DFT results

h-BN-like GaN with 4.17% B substitution on the cation sublattice, layers constrained to be planar, in-plane lattice fixed to that of wurtzite (0001) at -1% biaxial strain, one Ga46B2N48 special quasirandom structure by r²SCAN+rVV10 (remark: not checked against measurements) -> a-axis length 3.119 Å, c 5.263 Å
conversion of CH3C(O)OOH and Si(OH)(PH2)(SiH3)2 to CH3COOH and Si(OH)(PH2)(SiH3)(OSiH3) in an aqueous medium, in pure water, 1 M undissociated molecules, continuum solvation only by ωB97M-V/SMD//B3LYP-D4 (remark: checked against only a few measurements) -> reaction free energy at 25 °C -528.7 kJ mol⁻¹, electronic reaction energy -535.6 kJ mol⁻¹
two-atom system of uncharged Se and Te in free space, unrestricted formalism, lowest electronic state obtained by scalar-relativistic r²SCAN -> expectation value of the S² operator with the atoms 0.7 Å apart 2.02, expectation value of the S² operator with the atoms 0.8 Å apart 2.02, expectation value of the S² operator with the atoms 0.9 Å apart 2.01, expectation value of the S² operator with the atoms 1 Å apart 2.01, expectation value of the S² operator with the atoms 1.1 Å apart 2.01, expectation value of the S² operator with the atoms 1.2 Å apart 2.01
amorphous SiO2 with 4.1 OH per nm², reaction O-H* + MoOF4 → O-MoOF3* + HF at a full inhibitor layer of bis(dimethylamino)dimethylsilane (bound by SiMe2(NMe2)2 + H* → SiC4H12N* + C2H7N; 2.1 per nm²), less one molecule per cell,, 1.45 nm² cell by r²SCAN+rVV10 (remark: not checked against measurements; one patch of a glass that a learned potential made; the reference layer relaxed to a lower form; the slab has a lower form) -> ΔE‡ relative to the separated reactants -0.10 eV, ΔE‡ shift of the TS level by the inhibitor (inhibited − uninhibited, best site on each) 0.49 eV, reaction energy with the products still adsorbed, referenced to the separated reactants -0.38 eV, reaction energy including product desorption, relative to the separated reactants 0.22 eV
silicon-I, B substitutional complexed with an In substitutional (BSi–InSi), μ_tot(q = 0) = 0 μB, μ_tot(q = -1) = 1 μB by HSE06 hybrid DFT (remark: the spin is unsure) -> (-1/0) charge transition level above the VBM 0.24 eV, (-1/0) charge transition level below the CBM 0.90 eV
adsorbate-free Co(0001) surface, ordered monolayer of the amine C12H27N (R-NH2 → RNH2*, R = dodecyl), packing density 3.81 molecules/nm², 1 per supercell by BEEF-vdW on rev-vdW-DF2 geometries (remark: not checked against measurements; uncertain by about 0.2 μB) -> spin moment change Δm_s of the FM slab on coating -0.2 μB per molecule
MoI2/β-Mo2N(001) (mixed Mo/N termination) by r²SCAN+rVV10//rev-vdW-DF2 (remark: the same calculation in rev-vdW-DF2 missed its lab check; the program warned about an electronic state) -> formation energy (reference species: Mo(s), HI(g), H2(g)) -3.46 eV
the gas-phase ion-pair formation e⁻ + S(O)H → SO⁺ + H⁻ + e⁻ by B2GP-PLYP-D3(BJ)//ωB97X-D3(BJ) (remark: not checked against measurements) -> thermochemical threshold E_th(0 K) 12.15 eV
(0001) surface of β-Si3N4 with NH2 and NH coverages of 6.0 and 6.0 nm⁻², surface N atom (bonded to 2 H and Si, and to Hf of the adsorbate; donating an H bond to N; 0.1 Å above the adsorbate-free surface's top heavy atom; one of 2 alike) beside the adsorbed product of the step N-HfCl(NH2)2* + NH3 → N-Hf(NH2)3* + HCl (earlier: HfCl4 binds at N-H and loses Cl as HCl, then NH3 replaces the grafted group's Cl with NH2, releasing HCl (twice)), at a coverage of 0.67/nm² by PBEsol ΔSCF on r²SCAN+rVV10 geometries (remark: its lab check passed, but had no case like this; the product may have lower forms) -> binding energy E_b of the nitrogen 1s level with respect to the vacuum level of the surface without adsorbates (calibrated to one measured line) 402.44 eV, N 1s binding energy shift relative to the substrate peak 1.88 eV
reaction AlH3(N(CH3)3)* → AlH3* + N(CH3)3* on Al/Ni-terminated NiAl(110) precovered with 6.4 Cl per nm², cell cross-section 0.94 nm^2 by harmonic transition-state theory on optB88-vdW//rev-vdW-DF2 (remark: the same calculation in rev-vdW-DF2 missed its lab check on clean surfaces' barriers; the layer rearranges into a higher form than its reference, and a lower one may exist; the search may have missed a lower arrangement of the layer; only an estimate, as no saddle converged; may be too fast, as any rise to the separated fragments isn't counted) -> lg(k_fwd/s⁻¹) at 200 °C -1.5, lg(k_fwd/s⁻¹) at 300 °C 1.4, lg(k_fwd/s⁻¹) at 400 °C 3.4
CH3F* on γ-TiAl(110) with Al termination by r²SCAN+rVV10//rev-vdW-DF2 (remark: the same calculation in rev-vdW-DF2 missed its lab check on binding energies; the slab's lower magnetic state isn't used) -> G_ads (harmonic), 10 Pa, 200 °C 0.70 eV, G_ads (harmonic), 10 Pa, 300 °C 0.90 eV, G_ads (harmonic), 10 Pa, 400 °C 1.09 eV
α-gallia, N dopant on an O site (NO), in the q = -1 charge state by r2SCAN meta-GGA -> smallest eigenvalue of the on-site force-constant matrix of N 13.8 eV/Å², middle eigenvalue of the on-site force-constant matrix of N 24.8 eV/Å², on-site force constant of N along the stiffest direction 31.0 eV/Å²